Calculated properties

orthorhombic AgPdIn2Bi2 intermetallic (space group F222) by DFT-r2SCAN => lowest optical-branch frequency at the BZ center (negative for an imaginary mode) 38.25 1/cm
TaNb$_{2}$Mo$_{5}$ (space group I4/mmm, #139), (001) biaxial strain, ε = -1.5% by PET-OMat-S (machine-learned potential) (remark: without LO-TO splitting) => highest-frequency Γ mode without LO–TO splitting 255 1/cm
Cd2Pb3S2Te3 (space group R3m), on the lattice of Cd2Hg3S2Te3 by PET-OMAD-S+D3(BJ) (machine-learned potential) (remark: without LO-TO splitting) => highest-frequency Γ mode without LO–TO splitting 276 1/cm
HgZn2Se3 (space group Cc) by Stillinger-Weber (force field) => atomic volume 24.4 Å3/atom
Sr4SnSe5 (space group R-3m) by DFT (LDA) (remark: without LO-TO splitting) => highest-frequency Γ mode without LO–TO splitting 202 1/cm
Zr$_{4}$SiC$_{2}$Sb (space group P$\bar{6}$m2, #187) by DFT-r2SCAN => formation energy -0.89 eV atom⁻¹
BeZnSn2As4 (space group I-42m) by DFT-PBEsol (remark: without LO-TO splitting) => highest-frequency Γ mode without LO–TO splitting 499 1/cm
Mg2ZnTe3 (space group Cc) by ωB97X => calculated energy gap 7.00 eV